Simulation summary

crystal; space group; system; theory; result
CoPd2Te2; C2, No. 5; double counting: fixed, bands: r2scan, kelvin: 600; r²SCAN+DMFT at 600 K with a fixed double counting; magnetic-ion contribution to the states at the poorer edge of the DMFT gap (0 if there is no gap or a wide band sets it) 0.00 %
GaNbMoO7; P21, No. 4; spin-restricted; r²SCAN+rVV10; heat of formation -2.4 eV per atom
Fe3InO6; P-3m1; -; r²SCAN+rVV10; heat of formation -1.7 eV per atom
Ti2GaSi; P21/c, No. 14; -; r²SCAN; V/N 15 Å3/atom
Bi2Mn2O3S2; I-4m2, No. 119; -; r²SCAN+rVV10; heat of formation -1.3 eV per atom
NbVMoAu; P4/nmm, No. 129; -; GGA-PBEsol; magnetic moment 0.0 μ_B/atom
Cr2B; I4/mcm; (310) surface, no spin; r²SCAN; surface formation energy 4.0 J/m^2
CaMn5Al7; Imm2, No. 44; -; r²SCAN; magnetic moment 0.0 μ_B/atom
Li2NiSc2S5; R-3m; -; r²SCAN; V/N 17 Å3/atom
VWO4; Cmmm, No. 65; -; r²SCAN+U; "theoretical density 7.57 g/cc; formation energy with respect to competing phases -20 meV atom⁻¹"
VWFe6; P-6m2, No. 187; double counting: fixed, bands: r2scan, kelvin: 600; r²SCAN+DMFT at 600 K with a fixed double counting, paramagnetic; "band gap of the paramagnetic state from DMFT 0.0 eV; largest long-lived local moment along one axis in paramagnetic DMFT 0.83 μ_B; maximum DMFT instantaneous local moment √⟨m_z²⟩ 1.96 μ_B"
clinopyroxene MgGeO3; -; -; DD-RSH-CAM with spin-orbit coupling; calculated bandgap difference (lowest direct − fundamental, DD-RSH-CAM) 0.13 eV
Hg2ZnO3; Pc; -; r²SCAN+rVV10; heat of formation -0.8 eV per atom
RbTlBiF6; P21/c, No. 14; -; r²SCAN; compression modulus 31 GPa
Nb2V4O9; P-3c1, No. 165; (10-10)-oriented surface; r²SCAN; surface formation energy 1.6 J/m^2
In2Cr2O7; Cc, No. 9; -; r²SCAN; V/N 11 Å3/atom
Mn2AlO5(OH); Pmn21, No. 31; -; r²SCAN; "theoretical density 4.67 g/cc; formation energy with respect to competing phases 17 meV atom⁻¹; cohesive energy (E_coh) 5.13 eV per atom"
ZrRu2O7; P21, No. 4; -; r²SCAN+rVV10; magnetic moment 0.0 μ_B/atom
BaLaFeMoO6; P-42c; -; r²SCAN+U; magnetic moment 0.0 μ_B/atom
Pb2ZrO5; P212121; -; r²SCAN+rVV10; magnetic moment 0.0 μ_B/atom
Sr3MnTc2O9; C2/c, No. 15; -; r²SCAN+U; "largest local moment 3.23 μ_B; magnetisation μ0M 0.00 T; magnitude of the spin polarisation of the Fermi-level density of states 0.00 %"
Hf4Zr3N; P6322, No. 182; -; r²SCAN; "theoretical density 10.20 g/cc; formation energy with respect to competing phases 22 meV atom⁻¹; cohesive energy (E_coh) 6.43 eV per atom; D(EF) 0.73 per eV per atom"
K2Cu3O4; C2/m, No. 12; -; r²SCANh; "largest local moment 0.65 μ_B; magnetisation μ0M 0.00 T; FM stabilisation energy against the most favourable competing order -10 meV per magnetic atom"
SrCoSb2S5; P212121; -; r²SCAN+rVV10; "theoretical density 4.51 g/cc; formation energy with respect to competing phases 73 meV atom⁻¹; cohesive energy (E_coh) 3.91 eV per atom"